low-density amorphous InGaZnO4 (5.24 g/cm³), O atom (neighbours Ga at 1.81 Å (which has 4 O), Zn at 1.89 Å (3 O), In at 2.08 Å (5 O)), non-defective cell, melt-quench realization 4, spectrum broadened by 1 eV, photon energies calibrated using the experimental ZnO peak by r2SCAN with half a core hole (remark: such values missed their lab check; a learned potential made the glass) → onset of the O K-edge absorption (where the cross-section reaches 0.25 Mb) 532.69 eV, centroid of the O K-edge absorption (over 528 to 548 eV) 538.60 eV, peak energy of the O K-edge absorption (1st of 2 peaks) 535.3 eV, peak energy of the O K-edge absorption (2nd of 2 peaks) 537.4 eV